First-principles data

1. Cu2SiS2Se (space group Imm2): PBEsol energy of formation -0.43 eV per atom
2. ordered Mg0.4Hg0.2Zn0.4O (space group R3m, no. 160): LDA energy of formation -1.93 eV per atom
3. CaCo2SiGe (space group I4mm, no. 107): LAK energy of formation -0.29 eV per atom
4. ordered InAs0.8Sb0.2 (space group I-4m2, no. 119): r²SCAN+D3(BJ)-ATM energy of formation -0.33 eV per atom
5. W2Ti4C5Si (space group P3m1): PET-OMat-S (machine-learned potential) energy of formation -0.24 eV per atom
6. NaPSe2 (space group R3m, no. 160): r2SCAN energy of formation -0.40 eV per atom
7. PdNiSn4 (space group R-3m, no. 166): BEEF-vdW energy of formation -0.23 eV per atom
8. Sn4AsI3Br2 (space group C2/m): PET-OMat-S (machine-learned potential) energy of formation -0.56 eV per atom
9. TiMo2SiC4 (space group P3m1): vdW-DF-C09 (remark: doubtful: it includes the strain energy of another functional's geometry) energy of formation 0.16 eV per atom
10. Pd3FeAg2 (space group P4/mmm): r2SCAN energy of formation -0.11 eV per atom
11. Pt2CuGa (space group P4/mmm, no. 123): PBEsol energy of formation -0.49 eV per atom
12. Rb2ThSnS4 (space group P2/m): HSE06 energy of formation -1.48 eV per atom